Y<sub>2</sub>NiIr<sub>2</sub> (C2/c) was studied in r²SCAN, where its ⟨q<sub>Bader</sub>⟩(Y) equals 1.68 e, its ⟨q<sub>Bader</sub>⟩(Ni) equals -0.38 e and its ⟨q<sub>Bader</sub>⟩(Ir) equals -1.49 e.
Within r²SCAN, CuHf<sub>4</sub>S<sub>8</sub> (F-43m) is found to have a ⟨q<sub>Bader</sub>⟩(Cu) of 0.61 e, a ⟨q<sub>Bader</sub>⟩(Hf) of 2.18 e and a ⟨q<sub>Bader</sub>⟩(S) of -1.17 e.
Within r²SCAN+U, FeHP2O7 (P21/c) is found to have a ⟨q<sub>Bader</sub>⟩(Fe) of 2.08 e, a ⟨q<sub>Bader</sub>⟩(H) of 0.68 e, a ⟨q<sub>Bader</sub>⟩(P) of 3.90 e and a ⟨q<sub>Bader</sub>⟩(O) of -1.51 e.
Cs<sub>2</sub>Mn<sub>3</sub>S<sub>4</sub> (Ibam) was studied in r²SCAN+rVV10, where its ⟨q<sub>Bader</sub>⟩(Cs) equals 0.80 e, its ⟨q<sub>Bader</sub>⟩(Mn) equals 1.13 e and its ⟨q<sub>Bader</sub>⟩(S) equals -1.25 e.
Ba<sub>6</sub>Au<sub>2</sub>NS (P2<sub>1</sub>/c) was studied in r²SCAN+rVV10, where its ⟨q<sub>Bader</sub>⟩(Ba) equals 1.13 e, its ⟨q<sub>Bader</sub>⟩(Au) equals -1.71 e, its ⟨q<sub>Bader</sub>⟩(N) equals -1.87 e and its ⟨q<sub>Bader</sub>⟩(S) equals -1.50 e.
KAsOF<sub>4</sub> (P2<sub>1</sub>/c) was studied in r²SCAN, where its ⟨q<sub>Bader</sub>⟩(K) equals 0.93 e, its ⟨q<sub>Bader</sub>⟩(As) equals 3.11 e, its ⟨q<sub>Bader</sub>⟩(O) equals -1.17 e and its ⟨q<sub>Bader</sub>⟩(F) equals -0.71 e.
Nb13Pd3 (Amm2) was studied in r²SCAN, where its ⟨q<sub>Bader</sub>⟩(Nb) equals 0.26 e and its ⟨q<sub>Bader</sub>⟩(Pd) equals -1.14 e.
Y<sub>7</sub>CuS<sub>5</sub> (Cmcm) was studied in r²SCAN, where its ⟨q<sub>Bader</sub>⟩(Y) equals 1.57 e, its ⟨q<sub>Bader</sub>⟩(Cu) equals -2.39 e and its ⟨q<sub>Bader</sub>⟩(S) equals -1.72 e.
Within r²SCAN+rVV10, C20H8S2 (P21/c) is found to have a ⟨q<sub>Bader</sub>⟩(C) of -0.04 e, a ⟨q<sub>Bader</sub>⟩(H) of 0.06 e and a ⟨q<sub>Bader</sub>⟩(S) of 0.17 e.
BaRhInSn (R3m) was studied in r²SCAN, where its ⟨q<sub>Bader</sub>⟩(Ba) equals 1.22 e, its ⟨q<sub>Bader</sub>⟩(Rh) equals -1.01 e, its ⟨q<sub>Bader</sub>⟩(In) equals -0.05 e and its ⟨q<sub>Bader</sub>⟩(Sn) equals -0.16 e.
Within r²SCAN+rVV10, Ba<sub>3</sub>Al<sub>2</sub>As<sub>4</sub> (Pnma) is found to have a ⟨q<sub>Bader</sub>⟩(Ba) of 1.33 e, a ⟨q<sub>Bader</sub>⟩(Al) of 1.99 e and a ⟨q<sub>Bader</sub>⟩(As) of -2.00 e.
Within r²SCAN, ZrNiGe half-Heusler is found to have a ⟨q<sub>Bader</sub>⟩(Zr) of 1.63 e, a ⟨q<sub>Bader</sub>⟩(Ni) of -0.93 e and a ⟨q<sub>Bader</sub>⟩(Ge) of -0.70 e.
Within r²SCAN, CaRh<sub>2</sub>In<sub>2</sub> (P4/mbm) is found to have a ⟨q<sub>Bader</sub>⟩(Ca) of 1.32 e, a ⟨q<sub>Bader</sub>⟩(Rh) of -0.99 e and a ⟨q<sub>Bader</sub>⟩(In) of 0.33 e.
Within r²SCAN, Am3CmZr4O14 (R-3m) is found to have a ⟨q<sub>Bader</sub>⟩(Am) of 2.11 e, a Bader partial charge averaged over Cm sites of 2.16 e, a ⟨q<sub>Bader</sub>⟩(Zr) of 2.68 e and a ⟨q<sub>Bader</sub>⟩(O) of -1.37 e.
CaCo<sub>4</sub>As<sub>12</sub> (Im-3) was studied in r²SCAN, where its ⟨q<sub>Bader</sub>⟩(Ca) equals 1.43 e, its ⟨q<sub>Bader</sub>⟩(Co) equals 0.13 e and its ⟨q<sub>Bader</sub>⟩(As) equals -0.16 e.
Ta<sub>4</sub>BTe<sub>4</sub> (Pbam) was studied in r²SCAN+rVV10, where its ⟨q<sub>Bader</sub>⟩(Ta) equals 1.01 e, its ⟨q<sub>Bader</sub>⟩(B) equals -1.32 e and its ⟨q<sub>Bader</sub>⟩(Te) equals -0.68 e.
FrMg<sub>4</sub>Sb<sub>3</sub> (P4/mmm) was studied in r²SCAN+rVV10, where its ⟨q<sub>Bader</sub>⟩(Fr) equals 0.76 e, its ⟨q<sub>Bader</sub>⟩(Mg) equals 1.54 e and its ⟨q<sub>Bader</sub>⟩(Sb) equals -2.31 e.
Within r²SCAN, BaSrAgZn (Amm2) is found to have a ⟨q<sub>Bader</sub>⟩(Ba) of 1.04 e, a ⟨q<sub>Bader</sub>⟩(Sr) of 1.23 e, a ⟨q<sub>Bader</sub>⟩(Ag) of -1.33 e and a ⟨q<sub>Bader</sub>⟩(Zn) of -0.94 e.
CsAlP<sub>2</sub>O<sub>7</sub> (P2<sub>1</sub>/c) was studied in r²SCAN, where its ⟨q<sub>Bader</sub>⟩(Cs) equals 0.90 e, its ⟨q<sub>Bader</sub>⟩(Al) equals 2.64 e, its ⟨q<sub>Bader</sub>⟩(P) equals 3.90 e and its ⟨q<sub>Bader</sub>⟩(O) equals -1.62 e.
Within r²SCAN, Ag<sub>3</sub>Au<sub>4</sub>Ga<sub>2</sub> (C2/m) is found to have a ⟨q<sub>Bader</sub>⟩(Ag) of 0.18 e, a ⟨q<sub>Bader</sub>⟩(Au) of -0.46 e and a ⟨q<sub>Bader</sub>⟩(Ga) of 0.65 e.
ScPuS<sub>3</sub> (Pnma) was studied in r²SCAN, where its ⟨q<sub>Bader</sub>⟩(Sc) equals 1.87 e, its ⟨q<sub>Bader</sub>⟩(Pu) equals 1.89 e and its ⟨q<sub>Bader</sub>⟩(S) equals -1.25 e.
Within r²SCAN, Ta<sub>6</sub>CoRu<sub>5</sub> (C2/m) is found to have a ⟨q<sub>Bader</sub>⟩(Ta) of 1.12 e, a ⟨q<sub>Bader</sub>⟩(Co) of -0.58 e and a ⟨q<sub>Bader</sub>⟩(Ru) of -1.23 e.
oxovanadium(V) phosphate (VO(PO<sub>4</sub>)) (P4/n) was studied in r²SCAN+rVV10, where its ⟨q<sub>Bader</sub>⟩(V) equals 2.37 e, its ⟨q<sub>Bader</sub>⟩(P) equals 3.89 e and its ⟨q<sub>Bader</sub>⟩(O) equals -1.25 e.
Within r²SCAN, BaIn (I4/mmm) is found to have a ⟨q<sub>Bader</sub>⟩(Ba) of 1.09 e and a ⟨q<sub>Bader</sub>⟩(In) of -1.09 e.
Within r²SCAN, Na<sub>6</sub>HgO<sub>4</sub> (P6<sub>3</sub>mc) is found to have a ⟨q<sub>Bader</sub>⟩(Na) of 0.84 e, a ⟨q<sub>Bader</sub>⟩(Hg) of 0.60 e and a ⟨q<sub>Bader</sub>⟩(O) of -1.41 e.
Within r²SCAN, Na8HfP4 (Fd-3m) is found to have a ⟨q<sub>Bader</sub>⟩(Na) of 0.81 e, a ⟨q<sub>Bader</sub>⟩(Hf) of 1.64 e and a ⟨q<sub>Bader</sub>⟩(P) of -2.02 e.
MgPdP (P2<sub>1</sub>/m) was studied in r²SCAN, where its ⟨q<sub>Bader</sub>⟩(Mg) equals 1.67 e, its ⟨q<sub>Bader</sub>⟩(Pd) equals -0.51 e and its ⟨q<sub>Bader</sub>⟩(P) equals -1.16 e.
Within r²SCAN, KCo<sub>2</sub>Se<sub>3</sub> (P2<sub>1</sub>/m) is found to have a ⟨q<sub>Bader</sub>⟩(K) of 0.81 e, a ⟨q<sub>Bader</sub>⟩(Co) of 0.61 e and a ⟨q<sub>Bader</sub>⟩(Se) of -0.68 e.
Within r²SCAN+U, Mn<sub>2</sub>Fe<sub>3</sub>V(PO<sub>4</sub>)<sub>6</sub> (R3) is found to have a ⟨q<sub>Bader</sub>⟩(Mn) of 1.64 e, a ⟨q<sub>Bader</sub>⟩(Fe) of 2.07 e, a ⟨q<sub>Bader</sub>⟩(V) of 2.46 e, a ⟨q<sub>Bader</sub>⟩(P) of 3.90 e and a ⟨q<sub>Bader</sub>⟩(O) of -1.47 e.
Pd<sub>8</sub>Ge<sub>2</sub>Sb (C2/m) was studied in r²SCAN, where its ⟨q<sub>Bader</sub>⟩(Pd) equals -0.20 e, its ⟨q<sub>Bader</sub>⟩(Ge) equals 0.52 e and its ⟨q<sub>Bader</sub>⟩(Sb) equals 0.59 e.
KRaY(BO<sub>3</sub>)<sub>2</sub> (R3m) was studied in r²SCAN, where its ⟨q<sub>Bader</sub>⟩(K) equals 0.85 e, its ⟨q<sub>Bader</sub>⟩(Ra) equals 1.66 e, its ⟨q<sub>Bader</sub>⟩(Y) equals 2.28 e, its ⟨q<sub>Bader</sub>⟩(B) equals 2.40 e and its ⟨q<sub>Bader</sub>⟩(O) equals -1.60 e.
Within r²SCAN+U, MgMn<sub>4</sub>O<sub>8</sub> (R-3m) is found to have a ⟨q<sub>Bader</sub>⟩(Mg) of 1.76 e, a ⟨q<sub>Bader</sub>⟩(Mn) of 1.87 e and a ⟨q<sub>Bader</sub>⟩(O) of -1.16 e.